DFT results

formula & space group & method & CIELAB lightness L* & redness (a*) & yellowness (b*) & CIELAB chroma \\
\hline
V-Ni compound VNi$_6$ & No. 166 & r2SCAN & 87 & 2 & 5 & 5 \\
Au-In-Ga-Sn compound Au$_3$InGaSn & No. 11 & r2SCAN & 91 & 0.00 & 2 & 2 \\
CaAu2Ga & Pnma & r2SCAN & 80 & 1 & -2 & 2 \\
V5Mo2Rh & I4/mmm & r2SCAN & 81 & 3 & 3 & 4 \\
niccolite (NiAs) & - & r2SCAN & 83 & -2 & 18 & 18 \\
U-Ni-Al compound UNi$_4$Al & No. 216 & r2SCAN & 78 & 1 & -5 & 5 \\
barium strontium bismuth nitride (BaSr$_2$BiN) & No. 123 & r²SCAN+rVV10 & 64 & 0.00 & -1 & 1 \\
V-Co-Pd compound V$_6$CoPd & No. 200 & r2SCAN & 86 & 1 & 7 & 7 \\
barium platinum bismuth arsenide (BaPtBiAs) & No. 63 & r²SCAN+rVV10 & 73 & 2 & 0.00 & 2 \\
Sr2Ag2Sn & C2/c & r2SCAN & 80 & -2 & 3 & 3 \\
Ni$_2$La$_2$Ge$_2$C & No. 12 & r2SCAN & 75 & -2 & 7 & 7 \\
Y-Sc-Pd compound YSc$_3$Pd$_2$ & No. 26 & r2SCAN & 75 & 3 & 7 & 7 \\
Ba2AuSn & P4/mmm & r2SCAN & 78 & -1 & 6 & 6 \\
Sc-Ag-Al compound Sc$_5$AgAl$_4$ & No. 123 & r2SCAN & 81 & 0.00 & 3 & 3 \\
EuCuSb & P63/mmc & r2SCAN & 76 & -5 & 5 & 7 \\
Y-Pt-Sn compound Y$_3$Pt$_2$Sn$_3$ & No. 189 & r2SCAN & 77 & 6 & -1 & 6 \\